We ran r²SCAN on Zr2Ti3Co2 [C2/m] and found that its V_zz(Zr) is -7.60 ×10²¹ V/m², its zirconium electric field gradient (EFG) asymmetry parameter is 0.50, its Zr quadrupolar coupling magnitude is 32.3 MHz, its position of the highest-frequency peak in the zirconium NQR spectrum is 9.29 MHz, its V_zz(Co) is 5.25 ×10²¹ V/m² and its cobalt electric field gradient (EFG) asymmetry parameter is 0.56.

We ran r²SCAN on Ni2CuZn5 [I4/mmm] and found that its V_zz(Ni) is -1.20 ×10²¹ V/m², its nickel electric field gradient (EFG) asymmetry parameter is 0.06, its Ni quadrupolar coupling magnitude is 4.69 MHz, its position of the highest-frequency peak in the nickel NQR spectrum is 2.34 MHz, its V_zz(Cu) is 3.11 ×10²¹ V/m² and its copper electric field gradient (EFG) asymmetry parameter is 0.00.

We ran r²SCAN on Na3ScSi2O7 [Pnma] and found that its V_zz(Sc) is -2.73 ×10²¹ V/m², its scandium electric field gradient (EFG) asymmetry parameter is 0.48, its Sc quadrupolar coupling magnitude is 14.5 MHz, its position of the highest-frequency peak in the scandium NQR spectrum is 3.04 MHz, its V_zz(Si) is 2.48 ×10²¹ V/m² and its silicon electric field gradient (EFG) asymmetry parameter is 0.27.

We ran r2SCAN+rVV10 on CsCaSbI6 [P312] and found that its V_zz(Cs) is -2.11 ×10²¹ V/m², its cesium electric field gradient (EFG) asymmetry parameter is 0.00, its Cs quadrupolar coupling magnitude is 0.175 MHz, its position of the highest-frequency peak in the cesium NQR spectrum is 0.038 MHz, its V_zz(Ca) is 0.017 ×10²¹ V/m² and its calcium electric field gradient (EFG) asymmetry parameter is 0.00.